Simulation summary

compound  symmetry  case  functional  remark  greatest distance moved by any host atom [Å]
rhombohedral Ga₂NP  R3m, No. 160  Nᵢ⁰ center, 28-atom supercell  GGA-PBEsol  -  0.686
trigonal TiSSe  P3m1, No. 156  Seᵢ⁰ center, 27-atom supercell  PBE+D3(BJ)  -  0.412
orthorhombic Ga₄As₃Sb  Amm2, No. 38  Hᵢ⁰ center, 32-atom supercell  GGA-PBEsol  -  0.482
monoclinic Ge₄STe₃  Pm, No. 6  Te_Ge⁰ center (site 4 of 4), 32-atom supercell  r²SCAN  -  0.589
monoclinic Ge₃Si  C2/m, No. 12  Geᵢ⁰ center, +1% biaxial strain in the (11-20) plane, 32-atom supercell  LDA  -  2.408
monoclinic GeSi₃  P2₁/m, No. 11  Siᵢ⁰ center, 32-atom supercell  GGA-PBE  -  0.132
half-Heusler titanium cobalt antimonide  -  Hᵢ⁰ center, 24-atom supercell  r²SCAN  -  0.113
In5Ga3N8  P-4  neutral H interstitial, 32-atom cell  GGA-PBE  -  0.199
BC2As  Pmm2  neutral C-on-B antisite, under +1% of biaxial strain in the (100) plane, 32-atom cell  GGA-PBEsol  -  0.064
trigonal Bi₄PbTe₇  P-3m1, No. 164  Pbᵢ⁰ center, 36-atom supercell  r2SCAN+D3(BJ)  -  0.512
willemite-II silicon nitride  -  Nᵢ⁰ center, 28-atom supercell  GGA-PBEsol  -  0.511
trigonal In₃P₂As  P3m1, No. 156  Inᵢ⁰ center, 24-atom supercell  GGA-PBE  doubtful: the result may have an error that comes from the set-up or the analysis  2.964
AgBiMo2O8  I-4  neutral Cu interstitial, 24-atom cell  GGA-PBEsol  -  0.123
delta-molybdenum mononitride  P6₃mc, No. 186  Oᵢ⁰ center, 32-atom supercell  GGA-PBEsol  -  0.409
ilmenite-type MnMgO₃  -  Liᵢ⁰ center, 40-atom supercell  GGA-PBEsol  -  0.134
Mg3Al2N4  C2/c  neutral Al interstitial, 36-atom cell  GGA-PBE  -  0.427
zeta-Nb₄C₃  -  Nᵢ⁰ center, 28-atom supercell  GGA-PBEsol  -  0.032
trigonal Al₅GaN₆  P31m, No. 157  Oᵢ⁰ center, 36-atom supercell  r²SCAN  -  0.552
rhombohedral Hf₂CS  R-3m, No. 166  Hᵢ⁰ center, 28-atom supercell  GGA-PBE  -  0.269
orthorhombic molybdenum trioxide  Pnna, No. 52  Oᵢ⁰ center, 32-atom supercell  GGA-PBEsol  -  0.658
orthorhombic tantalum pentoxide  Pbam, No. 55  Cuᵢ⁰ center, 28-atom supercell  GGA-PBEsol  -  0.111
trigonal ZrSSe  P3m1, No. 156  Fᵢ⁰ center, 27-atom supercell  r2SCAN+D3(BJ)  -  0.889
cubic tantalum monoboride  Fm-3m, No. 225  Oᵢ⁰ center, 32-atom supercell  GGA-PBEsol  -  0.169
triclinic MnSb₂Se₄  P-1, No. 2  Sbᵢ⁰ center, 28-atom supercell  rVV10  not the ground state; doubtful: the cell, or its vacuum, may be too small for this result  2.184
cubic Rb₂MgCaF₆  Fm-3m, No. 225  Mgᵢ⁰ center, 30-atom supercell  GGA-PBE  -  1.129
tetragonal NbTa₂C₃  I4/mmm, No. 139  Cᵢ⁰ center, 30-atom supercell  GGA-PBE  -  0.345
trigonal Zn₂SSe  P3m1, No. 156  Oᵢ⁰ center, 36-atom supercell  GGA-PBE  -  0.454
MnS  R-3m  neutral Mn interstitial, 28-atom cell  GGA-PBEsol  -  0.487
trigonal GaInN₂  P3m1, No. 156  Liᵢ⁰ center, +1% biaxial strain in the (0001) plane of the ordered structure, 36-atom supercell  GGA-PBEsol  -  0.109
trigonal NbHfTiC₃  P3m1, No. 156  Cᵢ⁰ center, 24-atom supercell  GGA-PBEsol  -  0.331
monoclinic Al₉NbTa₂  C2/m, No. 12  Nᵢ⁰ center, 36-atom supercell  LDA  -  0.131
Ir2P  Fm-3m  neutral O interstitial, 24-atom cell  r²SCAN  -  0.052